Computed values

ωB97M-V//ωB97X-D3(BJ) predicts that the reaction RuCl(CO)(g) → Ru(CO)(g) + Cl(g) (remark: not checked against measurements; a ground state's spin is unsure) has a ΔE<sub>diss</sub>(0 K) of 3.57 eV.
B2GP-PLYP-D3(BJ)//ωB97X-D3(BJ) predicts that the gas-phase dissociation Bi(vinyl)2 → Bi(vinyl) + C2H3 (remark: not checked against measurements) has a ΔE<sub>diss</sub>(0 K) of 2.20 eV.
PBE0-D3(BJ)//ωB97X-D3(BJ) predicts that the reaction IrH(CO)<sub>2</sub>(g) → Ir(CO)<sub>2</sub>(g) + H(g) (remark: not checked against measurements; includes a large, rough spin-orbit shift) has a ΔE<sub>diss</sub>(0 K) of 2.76 eV.
ωB97M-V//ωB97X-D3(BJ) gives the gas-phase dissociation Mn(MeCp)(CO)3 → Mn(MeCp)(CO)2 + CO (remark: not checked against measurements; the double hybrid and the other functionals disagree; a ground state's spin is unsure) a ΔE<sub>diss</sub>(0 K) of 1.83 eV.
CCSD(T)//ωB97X-D3(BJ) predicts that the reaction OsO<sub>2</sub>F(g) → OsOF(g) + O(g) (remark: not checked against measurements; some of this molecule's thresholds have a large triples correction) has a ΔE<sub>diss</sub>(0 K) of 6.08 eV.
r²SCAN-D4//ωB97X-D3(BJ) gives the MgBr + OH dissociation channel of the isolated MgBr(OH) molecule (remark: not checked against measurements) a ΔE<sub>diss</sub>(0 K) of 4.43 eV.
CCSD(T)//ωB97X-D3(BJ) gives the Ru(NH<sub>2</sub>)<sub>2</sub> + NH<sub>2</sub> dissociation channel of the isolated Ru(NH<sub>2</sub>)<sub>3</sub> molecule (remark: not checked against measurements; a ground state's spin is unsure) a ΔE<sub>diss</sub>(0 K) of 3.34 eV.
r²SCAN-D4//ωB97X-D3(BJ) gives the gas-phase fragmentation of CH<sub>2</sub>=NH into HCNH and atomic hydrogen (parent molecule: methanimine) (remark: not checked against measurements) a ΔE<sub>diss</sub>(0 K) of 3.87 eV.
r²SCAN-D4//ωB97X-D3(BJ) gives the gas-phase dissociation WOCl4(C2H4) → WCl4(C2H4) + O (remark: not checked against measurements; a ground state's spin is unsure) a ΔE<sub>diss</sub>(0 K) of 5.90 eV.
PBE0-D3(BJ)//ωB97X-D3(BJ) gives the gas-phase dissociation ZrF2(NMe2)2 → ZrF(NMe2)2 + F (remark: not checked against measurements) a ΔE<sub>diss</sub>(0 K) of 6.54 eV.
B2GP-PLYP-D3(BJ)//ωB97X-D3(BJ) predicts that the gas-phase dissociation C6H5Br → Ph + Br (parent molecule: bromobenzene) (remark: not checked against measurements) has a ΔE<sub>diss</sub>(0 K) of 3.50 eV.
PBE0-D3(BJ)//ωB97X-D3(BJ) predicts that the reaction MoCl<sub>2</sub>Br(g) → MoClBr(g) + Cl(g) (remark: not checked against measurements) has a ΔE<sub>diss</sub>(0 K) of 3.93 eV.
PBE0-D3(BJ)//ωB97X-D3(BJ) gives the gas-phase dissociation Ga(SH) → Ga + SH (remark: not checked against measurements) a ΔE<sub>diss</sub>(0 K) of 3.54 eV.
PBE0-D3(BJ)//ωB97X-D3(BJ) gives the gas-phase dissociation AlMe(OMe) → AlMe + OCH3 (remark: not checked against measurements) a ΔE<sub>diss</sub>(0 K) of 3.32 eV.
B2GP-PLYP-D3(BJ)//ωB97X-D3(BJ) gives the gas-phase dissociation SbO2Cl → SbO2 + Cl (remark: not checked against measurements) a ΔE<sub>diss</sub>(0 K) of 2.60 eV.
B2GP-PLYP-D3(BJ)//ωB97X-D3(BJ) predicts that the gas-phase dissociation TiCp(NMe2)3 → Ti(NMe2)3 + Cp (remark: not checked against measurements) has a ΔE<sub>diss</sub>(0 K) of 3.76 eV.
PBE0-D3(BJ)//ωB97X-D3(BJ) predicts that the gas-phase dissociation Rh(CO)(CNMe) → Rh(CNMe) + CO (CNMe: methyl isocyanide) (remark: not checked against measurements) has a ΔE<sub>diss</sub>(0 K) of 1.92 eV.
B2GP-PLYP-D3(BJ)//ωB97X-D3(BJ) predicts that the gas-phase dissociation SeEtF → SeF + C2H5 (remark: not checked against measurements) has a ΔE<sub>diss</sub>(0 K) of 2.62 eV.
CCSD(T)//ωB97X-D3(BJ) predicts that the gas-phase dissociation CHCl2I → CHClI + Cl (remark: not checked against measurements) has a ΔE<sub>diss</sub>(0 K) of 3.11 eV.
ωB97M-V//ωB97X-D3(BJ) predicts that the gas-phase dissociation Mo(NtBu)(NMe2) → Mo(NMe2) + NtBu (remark: not checked against measurements) has a ΔE<sub>diss</sub>(0 K) of 4.60 eV.
PBE0-D3(BJ)//ωB97X-D3(BJ) predicts that the reaction TeOBr<sub>2</sub>(g) → TeOBr(g) + Br(g) (remark: not checked against measurements) has a ΔE<sub>diss</sub>(0 K) of 2.10 eV.
r²SCAN-D4//ωB97X-D3(BJ) predicts that the reaction ZrI<sub>3</sub>(g) → ZrI<sub>2</sub>(g) + I(g) (remark: not checked against measurements) has a ΔE<sub>diss</sub>(0 K) of 3.74 eV.
r²SCAN-D4//ωB97X-D3(BJ) predicts that the gas-phase dissociation SnMe3 → SnMe2 + CH3 (remark: not checked against measurements) has a ΔE<sub>diss</sub>(0 K) of 1.61 eV.
ωB97M-V//ωB97X-D3(BJ) predicts that the gas-phase dissociation AlOCl2 → AlCl2 + O (remark: not checked against measurements) has a ΔE<sub>diss</sub>(0 K) of 4.64 eV.
B2GP-PLYP-D3(BJ)//ωB97X-D3(BJ) predicts that the gas-phase dissociation Zr(vinyl)(OMe)3 → Zr(OMe)3 + C2H3 (remark: not checked against measurements) has a ΔE<sub>diss</sub>(0 K) of 3.47 eV.
B2GP-PLYP-D3(BJ)//ωB97X-D3(BJ) gives the Sc(NH<sub>2</sub>) + NH<sub>2</sub> dissociation channel of the isolated Sc(NH<sub>2</sub>)<sub>2</sub> molecule (remark: not checked against measurements; spin-contaminated) a ΔE<sub>diss</sub>(0 K) of 3.95 eV.
r²SCAN-D4//ωB97X-D3(BJ) gives the gas-phase dissociation FeH2(CO)4 → FeH(CO)4 + H (remark: not checked against measurements) a ΔE<sub>diss</sub>(0 K) of 2.76 eV.
ωB97M-V//ωB97X-D3(BJ) gives the reaction VOF(g) → VO(g) + F(g) (remark: not checked against measurements) a ΔE<sub>diss</sub>(0 K) of 5.78 eV.
r²SCAN-D4//ωB97X-D3(BJ) predicts that the gas-phase dissociation V(OiPr) → V + OiPr (remark: not checked against measurements; a ground state's spin is unsure) has a ΔE<sub>diss</sub>(0 K) of 4.44 eV.
PBE0-D3(BJ)//ωB97X-D3(BJ) predicts that the gas-phase dissociation TaCl(NMe2) → TaCl + NMe2 (remark: not checked against measurements; a ground state's spin is unsure) has a ΔE<sub>diss</sub>(0 K) of 4.30 eV.
B2GP-PLYP-D3(BJ)//ωB97X-D3(BJ) predicts that the reaction HfCl<sub>2</sub>(OH)<sub>2</sub>(g) → HfCl(OH)<sub>2</sub>(g) + Cl(g) (remark: not checked against measurements) has a ΔE<sub>diss</sub>(0 K) of 5.34 eV.
ωB97M-V//ωB97X-D3(BJ) predicts that the gas-phase dissociation SnHMe → SnH + CH3 (remark: not checked against measurements) has a ΔE<sub>diss</sub>(0 K) of 2.31 eV.